Q: What does HSE06 ΔSCF on r2SCAN geometries give for an As-on-Al antisite in zinc blende AlAs (charge +2, atom: As with 4 As at 2.48 Å, part of the defect) (remark: such values missed their lab check)?
A: The core-level As 3d binding-energy shift (relative to the perfect crystal) is 2.95 eV.

Q: What does PBEsol ΔSCF on r2SCAN geometries give for a Ru-for-Ga substitution in zinc blende GaAs (charge +1, atom: As with 1 Ru at 2.37 Å and 3 Ga at 2.50 Å, 2.4 Å from the defect) (remark: such values missed their lab check; one k-point can split like atoms by about 0.3 eV)?
A: The core-level As 3d binding-energy shift (relative to the perfect crystal) is 0.26 eV.

Task: estimate the HSE06 ΔSCF result for an As atom (bonded to 4 Ga at 2.46 to 2.54 Å; 1.7 Å into the GaAs from the interface) in a stack of Al<sub>2</sub>O<sub>3</sub> on the Ga-terminated GaAs(001) surface (remark: atoms' shifts narrowly missed their lab check; one small model of the interface).
Answer: core-level As 3d binding-energy shift (relative to the mean line inside the GaAs) 0.07 eV

Task: estimate the r2SCAN ΔSCF on HSE06 geometries result for an As atom (bonded to 2 Ga at 2.48 Å and 2 In at 2.63 to 2.70 Å; 3.6 Å from the defect's centre; 4.0 Å into the In0.5Ga0.5As from the interface) at O on As's site with added H (charge 0; 4.4 Å into the In0.5Ga0.5As from the interface) in a stack of Al<sub>2</sub>O<sub>3</sub> on the As-terminated In<sub>0.5</sub>Ga<sub>0.5</sub>As(001) surface (remark: atoms' shifts narrowly missed their lab check; one small model of the interface; the alloy is an ordered stand-in).
Answer: core-level As 3d binding-energy shift (relative to the same atom without the defect) 0.02 eV

Q: What does r2SCAN ΔSCF give for a defect pair of an As-for-Si substitution and an O interstitial in quartz (SiO<sub>2</sub>) in P3<sub>2</sub>21 (charge +1, atom: As with 4 O at 1.67 to 1.73 Å, part of the defect) (remark: such values missed their lab check)?
A: The core-level As 3d binding-energy shift (relative to As on Si's site at charge +1) is -0.12 eV, the initial-state part of the As 3d shift (relative to As on Si's site at charge +1) is -0.07 eV and the final-state (screening) part of the As 3d shift (relative to As on Si's site at charge +1) is -0.05 eV.

Q: What does r2SCAN ΔSCF give for a defect pair of substitutional As and F in an interstitial position in diamond cubic Si (charge 0, atom: As with 4 Si at 2.41 to 2.63 Å, part of the defect) (remark: such values missed their lab check; one k-point can split like atoms by about 0.3 eV)?
A: The core-level As 3d binding-energy shift (relative to As on Si's site at charge +1) is -0.73 eV, the initial-state part of the As 3d shift (relative to As on Si's site at charge +1) is -0.73 eV and the final-state (screening) part of the As 3d shift (relative to As on Si's site at charge +1) is 0.00 eV.

Task: estimate the r2SCAN ΔSCF on HSE06 geometries result for an As atom (bonded to 1 Al at 2.48 Å, 1 Ga at 2.49 Å and 2 In at 2.62 Å; 0.7 Å into the In0.5Ga0.5As from the interface) in a stack of epitaxial In<sub>0.5</sub>Al<sub>0.5</sub>As constrained to the in-plane lattice of its In<sub>0.5</sub>Ga<sub>0.5</sub>As(001) substrate (remark: atoms' shifts narrowly missed their lab check; one small model of the interface; the alloy is an ordered stand-in).
Answer: core-level As 3d binding-energy shift (relative to the mean line inside the In0.5Ga0.5As) -0.04 eV

Task: estimate the r2SCAN ΔSCF result for an As-for-Ga substitution in wurtzite GaN (charge 0, atom: As with 3 N at 1.93 Å, part of the defect) (remark: such values missed their lab check).
Answer: core-level As 3d binding-energy shift (relative to As on Ga's site at charge +2) -2.29 eV, initial-state part of the As 3d shift (relative to As on Ga's site at charge +2) -2.52 eV and final-state (screening) part of the As 3d shift (relative to As on Ga's site at charge +2) 0.23 eV